DFT results

Within HSE06+SOC, Sb in a void of the film (site 3, with 2 Ti and 8 Si as neighbours) at a contact of amorphous Ti0.50Si0.50 on Si, sample 6 is found to have a segregation energy relative to the bulk of 1.04 eV and a change in electron barrier height (ΔΦB,n) of 0.130 eV.
Within r2SCAN (our DFT code, on VASP's structure), substitutional P on Si site 1 (1 Ge and 3 Si neighbours) in plane 3 of the a-Ti₀.₅₀(Si,Ge)0.50/Si₀.₅Ge₀.₅ contact (wide sample 10) is found to have a segregation energy relative to the bulk of -0.73 eV and a change in electron barrier height (ΔΦB,n) of -0.306 eV.
the Sn_Si defect coordinated to 1 Mo and 4 Si at site 1 in plane 1 of Si/a-Mo₀.₃₃Si₀.₆₇ junction sample 2 was studied in HSE06+SOC, where its segregation energy relative to the bulk equals -0.27 eV and its change in electron barrier height (ΔΦB,n) equals 0.07 eV.
Within r2SCAN (our DFT code, unrelaxed), the B_Si defect coordinated to 2 Ti and 3 Si at site 1 in plane 1 of Si/a-Ti₀.₅₀Si₀.₅₀ junction sample 13 is found to have a segregation energy relative to the bulk of -0.49 eV and a change in electron barrier height (ΔΦB,n) of 0.105 eV.
Within r2SCAN (our DFT code, unrelaxed), silicon contacted by amorphous Ti₀.₅₀Si₀.₅₀ (sample 11) with Al in place of Si at site 1 of plane 3 (4 neighboring Si atoms) is found to have a segregation energy relative to the bulk of -0.64 eV and a change in electron barrier height (ΔΦB,n) of 0.285 eV.
Within HSE06+SOC, B_Ge on the film side of the a-Ti₀.₅₀(Si,Ge)0.50/Si₀.₅Ge₀.₅ contact (sample 4, site 6, neighbors: 7 Ti + 1 Ge + 1 Si) is found to have a segregation energy relative to the bulk of -0.39 eV and a change in electron barrier height (ΔΦB,n) of 0.150 eV.
Within HSE06+SOC, C_Si in the film at the a-Ti₀.₅₀Si₀.₅₀/Si interface (sample 4, site 1, neighbors: 1 Ti, 3 Si) is found to have a segregation energy relative to the bulk of -0.71 eV and a change in electron barrier height (ΔΦB,n) of 0.037 eV.
the Ga-doped a-Ti₀.₆₂(Si,Ge)0.38/Si₀.₅Ge₀.₅ interface (sample 3, dopant on Si site 1 in layer 1, coordination 3 Ti + 2 Ge + 1 Si) was studied in r2SCAN (our DFT code, on VASP's structure), where its segregation energy relative to the bulk equals -0.57 eV and its change in electron barrier height (ΔΦB,n) equals -0.025 eV.